Within r²SCAN, NiAlF7 (space group P21/c) is found to have a magnetic moment of 0.00 μB per atom. Within r²SCAN, Fe4BP2 (space group I4/mcm) is found to have a density of 6.43 g/cm³, an energy above competing phases of 152 meV/atom, a cohesive energy of 4.73 eV/atom and a states at Fermi level of 0.25 per eV per atom. Within r2SCAN+rVV10, MgTcO4F (space group C2/c) is found to have a hole self-trapping energy of 0.68 eV and a depth of the self-trapped hole's level of 1.82 eV. Within r²SCAN, NaPaO3 (space group R3c) is found to have a density of 6.81 g/cm³ and a cohesive energy of 6.50 eV/atom. Within r²SCAN, copper dissolved at low concentration in Mn3Fe4Co9 (space group Pm-3m) is found to have a heat of solution of Cu of 0.81 eV, a heat of solution of Cu at saturation of 0.81 eV, a change of volume by one atom of Cu of 1.2 Å³ and an excess of the heat at saturation over that from the element of 0.00 eV. Within r²SCAN, SiC (space group Pbca) (remark: no self-trapped carrier was found) is found to have a hole self-trapping energy of 0.00 eV. CdSO4 (space group Cmcm) was studied in HSE, where its calculated band gap equals 4.99 eV. Li3CaLuSiN4 (space group C2/m) was studied in HSE, where its calculated band gap equals 2.43 eV. Within r²SCAN, Ni5GaAs (space group P4/mmm) is found to have a density of 8.73 g/cm³, an energy above competing phases of -18 meV/atom, a cohesive energy of 4.42 eV/atom and a states at Fermi level of 0.15 per eV per atom. Within r²SCAN, the (11-22) surface of Ca2Ta3N6 (space group P63/mcm) (remark: perhaps lowered by a distortion) is found to have a surface energy of 0.41 J/m². Within HSE, rock-salt ScN (space group Fm-3m) is found to have a calculated least direct gap of 2.00 eV. When it is measured, the smallest direct gap is 2.1 eV (rock-salt). ordered Ga0.75Al0.25N (space group Pmn21) was studied in r²SCAN, where its shear modulus equals 118 GPa and its Young's modulus equals 297 GPa. AgZn2GaTe4 (space group I-42m) was studied in r²SCAN, where its bulk modulus equals 48 GPa. Within r²SCAN, the (10-10) Zr15WN16 surface (space group P-3m1) is found to have a surface energy of 2.05 J/m². BaMg4Si2 (space group P42/mnm) was studied in r²SCAN, where its mean energy of a set of vacancies equals 1.21 eV. Within r²SCAN, the (0001) Nb3As2S2 surface (space group P63/mmc) is found to have a work function of 5.98 eV. The (011) surface of HfZrO4 (space group P212121) was studied in r²SCAN, where its surface energy equals 1.60 J/m². Cu2WO4 (space group I-42d) was studied in r2SCAN+U+rVV10, where its formation energy equals -1.32 eV per atom. Ba4B11O20F (space group Cmc21) was studied in an optimally tuned hybrid (PBE-based), where its tuned share of exact exchange at short range equals 35.3 % and its spread of the Wannier function that it's tuned on equals 1.00 Å². FeNiSiP5 (space group C2/m) was studied in r²SCAN, where its volume equals 14.7 Å³ per atom. Within r2SCAN+rVV10, Sc2TeO6 (space group P321) is found to have a calculated least direct gap of 3.84 eV. TlIn2F7 (space group C2/m) was studied in r2SCAN+rVV10, harmonic, where its lowest optical phonon at Γ (negative if imaginary) by r2SCAN equals 27 cm⁻¹, its highest phonon at Γ without the LO shift by r2SCAN equals 560 cm⁻¹, its lowest phonon among the waves that double the cell (negative if imaginary) by r2SCAN equals 20 cm⁻¹, its most imaginary phonon (negative, or 0 if there is none) by r2SCAN equals 0 cm⁻¹, its top of the phonon spectrum by r2SCAN equals 579 cm⁻¹ and its mean phonon frequency by r2SCAN equals 237 cm⁻¹. Sb on Te's site in wurtzite CdTe (space group P63mc) was studied in the study of a defect (r2SCAN+rVV10, against HSE06's band edges, with one trapped carrier's self-interaction removed), where its defect's formation energy in mid-gap, under the growth that favours it equals 0.62 eV. Within r²SCAN, Y2MgSiO6 (space group P21/c) is found to have a volume of 10.3 Å³ per atom.